MgSc$_2$Co intermetallic [P4/mmm, no. 123], (1 1 0) surface plane, 8.8-Å-thick slab / r2SCAN / magnetic moment: 0.01 μB per atom
Co$_2$AgAl intermetallic [P3m1, no. 156] / v2-sregTM / magnetic moment: 0.85 μB per atom